Task: estimate the ωB97M-V/SMD//B3LYP-D4 result for the intermediate in the aqueous oxidation of the Si-Ge bond of Si(OH)2-Ge on an edge of a ten-atom cage cut from silicon and capped with H, as on a (100) face, with Si elsewhere (a cluster model of SiGe) by peracetic acid (3 further explicit waters, etchant at 1 mol/L, multistep oxidation; at this point: adduct).
Answer: Wiberg bond index (WBI) for the Si-Ge bond to the departing group 0.80, IAO charge on the central Si atom 1.18 e and IAO charge on the leaving Ge -0.14 e